Simulation summary

[MACE-MPA-0 (machine-learned potential)] LaZrPd2Ge2 (P-3m1): mean atomic volume = 20 Å³/atom